First-principles data

## YAu2Al3 in P6/mmm, hexagonal, Sn incorporated on the Al sublattice, substituted fraction x = 1/18
HSE12s results
density of states within about 0.4 eV of the Fermi level: 0.258 states/eV per atom

## Cd4Zr3ScBi4 in I-42m, tetragonal
vdW-DF-cx results
density of states within about 0.4 eV of the Fermi level: 0.570 states/eV per atom

## TaPdTe5 in Cmcm
HSE12 results
density of states within about 0.4 eV of the Fermi level: 0.219 states/eV per atom

## YPdZnGe2 in I-4m2, Sb substituting for Ge, 1 in 10
BEEF-vdW results
density of states within about 0.4 eV of the Fermi level: 0.280 states/eV per atom

## IrCu7 in Fm-3m, cubic, neutral Cu antisite on the Ir site, calculated in a cell of 32 atoms
GGA-PBEsol results
density of states within about 0.4 eV of the Fermi level: 0.440 states/eV per atom

## ordered Hf0.5Ti0.5WO4 in Imm2, orthorhombic, neutral W-site vacancy (site 1 of 2), calculated in a cell of 36 atoms
HSE results
density of states within about 0.4 eV of the Fermi level: 0.201 states/eV per atom

## CrAl in P4/nmm, tetragonal, neutral H at an interstitial site, calculated in a cell of 32 atoms
r²SCAN results
density of states within about 0.4 eV of the Fermi level: 0.456 states/eV per atom

## Ba3In5 in P63/mmc, hexagonal, neutral In-site vacancy (10-fold site), calculated in a cell of 32 atoms
GGA-PBEsol results
density of states within about 0.4 eV of the Fermi level: 0.599 states/eV per atom

## Ti3MoNi2 in P4/mmm, tetragonal, neutral Ti-site vacancy (next to 4 Mo, 4 Ni and 6 Ti), calculated in a cell of 24 atoms
LDA results
density of states within about 0.4 eV of the Fermi level: 1.119 states/eV per atom

## UAuSb2 in P4/nmm
OFR2 results
density of states within about 0.4 eV of the Fermi level: 1.099 states/eV per atom
largest spin moment on one atom: 2.333 μB

## Au4In2SnSb in Pmm2
r2SCAN+D3(BJ)-ATM results
density of states within about 0.4 eV of the Fermi level: 0.359 states/eV per atom

## VPt3Se6Te2 in P-3m1, Bi substituting for Pt (next to 6 Te), 1 in 9
rVV10 results
density of states within about 0.4 eV of the Fermi level: 0.451 states/eV per atom
spin polarisation near the Fermi level: 48.26 %
net spin moment of the cell: 3.889 μB
largest spin moment on one atom: 1.541 μB

## Mg2LaPd in Cmcm, orthorhombic, Al incorporated on the Mg sublattice, substituted fraction x = 1/12
optPBE-vdW results
density of states within about 0.4 eV of the Fermi level: 0.589 states/eV per atom

## PtCoO2 delafossite, Cu incorporated on the Pt sublattice, substituted fraction x = 1/7
WC results
remark: doubtful: the average over energy may be far from the value at the Fermi level itself, and can even change the other way
density of states within about 0.4 eV of the Fermi level: 0.322 states/eV per atom

## discandium carbide in R-3m, rhombohedral
r²SCAN results
density of states within about 0.4 eV of the Fermi level: 0.620 states/eV per atom

## ScHf2Rh4Zn in R-3m, rhombohedral, Al incorporated on the Zn sublattice, substituted fraction x = 1/4
GGA-PBEsol results
density of states within about 0.4 eV of the Fermi level: 0.593 states/eV per atom